{"formula": "Ag-Au compound AgAu7", "sg": "Fm-3m", "case": "(331)-oriented surface", "xc": "r2SCAN+rVV10", "γ_surf [J/m^2]": 1.4}
{"formula": "Cs24Cr7O25(SeO3)", "sg": "P1", "xc": "HSE06", "mass density [g/cm^3]": 4.65, "energy relative to competing phases [meV/atom]": 59}